Simulation summary

Zr₂Co₂Ag intermetallic [Immm], +1.5% biaxial strain in the (001) plane | AM05 | net magnetic moment 0.12 μB per atom
Co₃SiAl₂ [P4/mmm] | PBEsol | net magnetic moment 0.19 μB per atom
dysprosium platinum antimonide DyPtSb [F4̄3m] | MS0 | net magnetic moment 1.64 μB per atom
Ni₇Au intermetallic [Fm3̄m] | optB88-vdW | net magnetic moment 0.49 μB per atom
GdCoGe3 [Fmm2] | PBEsol | net magnetic moment 1.37 μB per atom
EuB2 [I4/mmm], on the lattice of EuC2 | HSE06 | net magnetic moment 2.31 μB per atom
NiSiO3 [R-3], -0.75% uniaxial strain along [0001] | r²SCAN | net magnetic moment 0.40 μB per atom
Cu₂Co₂PtNi intermetallic [P4/mmm] | r²SCAN | net magnetic moment 0.75 μB per atom
TiCo3Al2 [P4/mmm] | WC | net magnetic moment 0.07 μB per atom
Mg2NiO3 [Immm], -1.5% uniaxial strain along [100], other dimensions held | r2SCAN+rVV10 | net magnetic moment 0.00 μB per atom
PdNi₂Al intermetallic [P4/mmm], at 5 GPa | LDA (VWN) | net magnetic moment 0.11 μB per atom
TiFeCuIn intermetallic [F4̄3m] | LDA (remark: not the ground state) | net magnetic moment 0.23 μB per atom
titanium chromium tin oxide TiCrSn₂O₈ [Immm] | LDA | net magnetic moment 0.17 μB per atom
lead manganese fluoride PbMnF₆ [R3̄m] | LDA+U | net magnetic moment 0.38 μB per atom
gadolinium sodium indium sulfide Gd₃Na₂InS₆ [C2/m] | HSE06 | net magnetic moment 1.75 μB per atom
CoPt₂Ni intermetallic [P2/m], +2.4% biaxial strain in the (001) plane | WC | net magnetic moment 0.81 μB per atom